{"formula": "MoVS4", "sg": "P-6m2", "xc": "HISS", "net moment [μB/atom]": 0.17}